| Crystal | Symmetry | Case | Theory | Ionization energy [eV] |
|---|---|---|---|---|
| (11-20) Al2B3P4As surface | No. 160 | 6.9 Å film | HISS | 6.16 |
| SnGeS2Se2 | No. 11 | sheet, 2 layers | r²SCAN+rVV10 | 6.16 |
| (11-20) KNaPH surface | No. 156 | 9.9 Å film | r²SCAN+D3(BJ)-ATM | 3.08 |
| RbAg3Te2 | C2/m | (110) surface, 13.0 Å film | HISS+SOC | 4.48 |